First-principles data

* TaHf5C2 [P3m1]: PBEsol formation energy per atom -0.5 eV/atom
* Ni2Co2Fe [I4mm]: PET-OMat-S (machine-learned potential) lowest q = 0 optical phonon frequency ν_opt (minus sign if imaginary) 116.6 cm^-1
* IrZrAs [P31m], neutral arsenic-on-iridium antisite defect (As_Ir), 27-atom supercell, elemental reference states: PBEsol formation enthalpy 1.7 eV
* NiMgO2 [Pmmm], copper dopant on a nickel site (Cu_Ni), sublattice concentration 1/8: HSE06 calculated energy of the lowest unoccupied state relative to the highest occupied state 2.463 eV, net μ_spin per cell 1 Bohr magnetons, maximum local spin moment 1.689 Bohr magnetons
* BaAg2GaGe [P4/nmm], (100) surface, 9.1 Å film: LDA calculated energy gap 0.0 eV
* Cu3Au5In [Cm]: PET-MAD-S 1.6 (machine-learned potential) elastic-constant Debye temperature T_D 165.2 K
* Sn4Si4CGe7 [P1], Sb substituting for Si (site 4 of 4), 1 in 8: PBEsol+D3(BJ) calculated energy of the lowest unoccupied state relative to the highest occupied state 0.000 eV
* Zn2MgS3(100) surface [Cmc2_1], 17.4 Å thick film: HSE06 ionisation energy 7.2 eV
* Sn4Co(110) surface [I4_1/acd], 6.5 Å thick film: HSE06 (remark: doubtful: it includes the strain energy of another functional's geometry) surface energy γ 0.7 J/m^2
* InCu3Au(001) surface [Imma], 12.7 Å thick film: HSE06 calculated energy gap 0.0 eV
* HfTiN2 [Pmmn], (010) surface, 6.6 Å film: WC (remark: doubtful: it includes the strain energy of another functional's geometry) surface energy γ 1.7 J/m^2
* NiCu5 [P-3m1], (11-20) surface, 6.3 Å film: WC work function φ 4.4 eV
* ceria (ceric oxide), potassium dopant on a cerium site (K_Ce), sublattice concentration 1/8: PBEsol net μ_spin per cell 3 Bohr magnetons, maximum local spin moment 0.209 Bohr magnetons
* Au3Sb2 [P2_1/c], silver dopant on a gold site (Ag_Au) (6-fold site), sublattice concentration 1/18: r2SCAN substitution energy 0.5 eV
* HfCu2 [I4/mmm], (110) surface, 9.2 Å film: LDA (remark: doubtful: it includes the strain energy of another functional's geometry) surface energy γ 1.9 J/m^2
* TaTlRa2O6 [Fm-3m], zinc dopant on a thallium site (Zn_Tl), sublattice concentration 1/4: r2SCAN net μ_spin per cell 1 Bohr magnetons, maximum local spin moment 0.102 Bohr magnetons
* Cu3Ti2Si [P6_3/mmc]: PET-OMat-S (machine-learned potential) G_VRH 76.10 GPa, Young's modulus (Voigt–Reuss–Hill average) 192.7 GPa, elastic stiffness c11 239.6 GPa, elastic stiffness c12 83.30 GPa, elastic stiffness c13 85.94 GPa, elastic stiffness c33 245.0 GPa
* SnKH [P2_1/m]: sX-LDA calculated lowest direct band-gap energy E_dir 0.521 eV, hole conductivity effective mass (directional harmonic mean) 0.377 mₑ
* Pd2W(100) surface [Immm], 4.1 Å thick film: r²SCAN+SOC (remark: doubtful) density of electronic states g(E) within roughly 0.2 eV on either side of the Fermi level 1.090 states/eV per atom
* Ba2IrO4 [I4/mmm], Lu substituting for Ba, 1 in 10: MACE-MPA-0 (machine-learned potential) substitution energy -1.3 eV
* Pt14RhCr [P4/mmm], neutral platinum vacancy defect (Vac_Pt) (site 3 of 5), 32-atom supercell: BEEF-vdW (remark: doubtful) net μ_spin per cell 3.3 Bohr magnetons
* Rh3W [P6_3/mmc], iron dopant on a rhodium site (Fe_Rh), sublattice concentration 1/18: PBEsol density of electronic states g(E) within roughly 0.4 eV on either side of the Fermi level 0.688 states/eV per atom, electron spin polarization in an energy window around E_F 1.99 %, net μ_spin per cell 1.097 Bohr magnetons, maximum local spin moment 1.183 Bohr magnetons
* Al6PAs5 [C2]: PBEsol hole conductivity effective mass (directional harmonic mean) 0.251 mₑ, G_VRH 40.52 GPa, Young's modulus (Voigt–Reuss–Hill average) 102.9 GPa, Poisson's ratio (Voigt–Reuss–Hill average) 0.270, hardness (Vickers, empirical estimate) 6.118 GPa
* SnCdNaKS4(100) surface [I-4], 7.0 Å thick film: HSE06 ionisation energy 6.6 eV
* Al5Ni2Co5 [C2], neutral cobalt-on-nickel antisite defect (Co_Ni), 36-atom supercell: PBEsol mean outward displacement of first-shell atoms from the defect site -0.003 Å, maximum atomic displacement in the host lattice 0.046 Å
* In2S2Se [C2/c], mercury dopant on an indium site (Hg_In), sublattice concentration 1/12: MACE-MPA-0 (machine-learned potential) substitution energy 1.5 eV
* Ti5Si3 [P63/mcm]: MVS density of electronic states g(E) within roughly 0.4 eV on either side of the Fermi level 0.650 states/eV per atom
* Co7Ge2Si2 [P-6m2], neutral cobalt vacancy defect (Vac_Co) (next to 5 Co, 3 Ge and 3 Si), 33-atom supercell, elemental reference states: PET-OMat-S (machine-learned potential) formation enthalpy 1.0 eV
* Nb4Ba3O12 [Im-3m]: r2SCAN lattice parameter a 8.104 Å
* Y2O2BrI [P4mm], neutral Br vacancy, 48-atom cell: HSE06+D3(BJ) calculated width of the largest electronic gap close to E_F 2.702 eV, calculated energy of the lowest unoccupied state relative to the highest occupied state 1.112 eV, net μ_spin per cell 1 Bohr magnetons, maximum local spin moment 0.062 Bohr magnetons
* ZrNiCuAl [F-43m], (110) surface, 8.6 Å film: PBEsol surface energy γ 2.0 J/m^2
* tetragonal AlPt3 [P4/mbm], gold dopant on a platinum site (Au_Pt) (site 2 of 3), sublattice concentration 1/24: r²SCAN+SOC density of electronic states g(E) within roughly 0.4 eV on either side of the Fermi level 0.488 states/eV per atom